Pt3Cr5 in Cmmm | r2SCAN (remark: doubtful) | density of electronic states g(E) within roughly 0.4 eV on either side of the Fermi level: 0.553 states/eV per atom | near-E_F spin polarization: 16.04 % | maximum site-projected spin moment: 3.059 Bohr magnetons
IrFe3 in Fm-3m, Al(Fe) (next to 8 Fe), site fraction 1/24 | r2SCAN | density of electronic states g(E) within roughly 0.4 eV on either side of the Fermi level: 0.423 states/eV per atom | near-E_F spin polarization: -30.15 % | total magnetization of the cell: 73.69 Bohr magnetons | maximum site-projected spin moment: 3.112 Bohr magnetons
Al3PtCo2 in P2/m | HSE06 | density of electronic states g(E) within roughly 0.4 eV on either side of the Fermi level: 0.229 states/eV per atom
Pd4Sr2PSb3 in P-4m2 | r2SCAN+rVV10+SOC | density of electronic states g(E) within roughly 0.4 eV on either side of the Fermi level: 0.465 states/eV per atom
Ni9Hf2Ca in C2/m | PBEsol | density of electronic states g(E) within roughly 0.4 eV on either side of the Fermi level: 1.068 states/eV per atom | near-E_F spin polarization: -5.35 % | maximum site-projected spin moment: 0.082 Bohr magnetons
MnMoNbTa in F-43m, neutral Mn(Mo), cell size N_atoms = 32 | optPBE-vdW | density of electronic states g(E) within roughly 0.4 eV on either side of the Fermi level: 0.705 states/eV per atom
NiCoLa in P-6m2 | HSE06 (remark: doubtful: the average over energy may be far from the value at the Fermi level itself, and can even change the other way) | density of electronic states g(E) within roughly 0.4 eV on either side of the Fermi level: 0.436 states/eV per atom
TaS2 in R-3m, O substituting for S, 12.5% O | rev-vdW-DF2 | density of electronic states g(E) within roughly 0.4 eV on either side of the Fermi level: 0.456 states/eV per atom
Mn6N in C2/m, neutral N(i), cell size N_atoms = 28 | HSE06 | density of electronic states g(E) within roughly 0.4 eV on either side of the Fermi level: 0.741 states/eV per atom
La4Ca2As3N2 in I4/mmm, neutral La(Ca), cell size N_atoms = 33 | SG4 | density of electronic states g(E) within roughly 0.4 eV on either side of the Fermi level: 0.266 states/eV per atom
Sn5Pd2Mg4 in P2/m, neutral Mg(i), cell size N_atoms = 33 | PBEsol | density of electronic states g(E) within roughly 0.4 eV on either side of the Fermi level: 0.405 states/eV per atom
Pt3Ti2Zr3 in P63/mcm | HSE06 | density of electronic states g(E) within roughly 0.4 eV on either side of the Fermi level: 0.637 states/eV per atom
Ga3Ni4Y2Si in P-4m2, neutral V(Ni) (site 2 of 3), cell size N_atoms = 30 | r2SCAN | density of electronic states g(E) within roughly 0.4 eV on either side of the Fermi level: 0.564 states/eV per atom
Nb2MoSe2Te4 in P3m1 | rVV10 | density of electronic states g(E) within roughly 0.4 eV on either side of the Fermi level: 0.667 states/eV per atom
CuMgCa in P4/nmm | r2SCAN+SOC | density of electronic states g(E) within roughly 0.4 eV on either side of the Fermi level: 0.539 states/eV per atom
Pd8TeS in P-4 | TM | density of electronic states g(E) within roughly 0.4 eV on either side of the Fermi level: 0.530 states/eV per atom | enthalpy of mixing ΔH_mix from the P-421c end members Pd4S and Pd4Te: 1.986 meV per atom
HfTi9Ge6 in P312, C substituting for Ge, 1 in 12 | r2SCAN+SOC | density of electronic states g(E) within roughly 0.4 eV on either side of the Fermi level: 0.681 states/eV per atom
TiV2MoN4 in P3m1, neutral V vacancy (site 2 of 2), 32-atom cell | PBEsol | density of electronic states g(E) within roughly 0.4 eV on either side of the Fermi level: 0.427 states/eV per atom
NbTi4ZrN6 in P3m1, neutral V(Ti) (site 3 of 4), cell size N_atoms = 48 | optB88-vdW (remark: doubtful: the cells may differ in a second way, such as a distortion that only some of them made, so their differences needn't come from the stated change) | density of electronic states g(E) within roughly 0.4 eV on either side of the Fermi level: 0.395 states/eV per atom
CoAl2 in P4/mmm | r2SCAN | density of electronic states g(E) within roughly 0.4 eV on either side of the Fermi level: 0.394 states/eV per atom
trigonal barium silicide in P-3m1, Na(Ba), 11.1% Na doping | HSE06 | density of electronic states g(E) within roughly 0.4 eV on either side of the Fermi level: 0.207 states/eV per atom
Al2In2P3Sb in R3m | HSE06 | density of electronic states g(E) within roughly 0.4 eV on either side of the Fermi level: 0.034 states/eV per atom
ZnNi4Mg in F-43m, neutral B(i), cell size N_atoms = 24 | HSE06 | density of electronic states g(E) within roughly 0.4 eV on either side of the Fermi level: 0.516 states/eV per atom
NiPd2Co5 in R3m | MS-B86bl | density of electronic states g(E) within roughly 0.4 eV on either side of the Fermi level: 0.951 states/eV per atom | near-E_F spin polarization: -65.55 % | maximum site-projected spin moment: 1.903 Bohr magnetons
Sn3ZnZr5 in P63/mcm | MS-B86bl | density of electronic states g(E) within roughly 0.4 eV on either side of the Fermi level: 0.713 states/eV per atom
Fe5NiB6 in Amm2 | N12 | density of electronic states g(E) within roughly 0.4 eV on either side of the Fermi level: 0.726 states/eV per atom | near-E_F spin polarization: -36.12 % | maximum site-projected spin moment: 0.949 Bohr magnetons
δ′-dititanium nitride in I41/amd, Si(Ti), 5% Si doping | r2SCAN | density of electronic states g(E) within roughly 0.4 eV on either side of the Fermi level: 0.470 states/eV per atom
CuEuSb in P63/mmc, Ge(Sb), site fraction 1/8 | HSE06 (remark: doubtful) | density of electronic states g(E) within roughly 0.4 eV on either side of the Fermi level: 0.206 states/eV per atom
Nb2WCrC2 in P4mm, neutral W vacancy, 24-atom cell | HISS+SOC | density of electronic states g(E) within roughly 0.4 eV on either side of the Fermi level: 0.314 states/eV per atom
WRh3 in P63/mmc, Ga substituting for W, 25% Ga | TASK | density of electronic states g(E) within roughly 0.4 eV on either side of the Fermi level: 0.737 states/eV per atom
Co4RuNb in F-43m, Cu(Co), site fraction 1/16 | r2SCAN | density of electronic states g(E) within roughly 0.4 eV on either side of the Fermi level: 0.944 states/eV per atom | near-E_F spin polarization: -48.58 % | total magnetization of the cell: 28.45 Bohr magnetons | maximum site-projected spin moment: 1.882 Bohr magnetons
Fe2Si (diiron silicide) in P-3m1, Mo(Fe) (next to 2 Fe and 6 Si), site fraction 1/24 | PBEsol | density of electronic states g(E) within roughly 0.4 eV on either side of the Fermi level: 0.733 states/eV per atom | near-E_F spin polarization: 13.07 % | total magnetization of the cell: 24.73 Bohr magnetons | maximum site-projected spin moment: 2.503 Bohr magnetons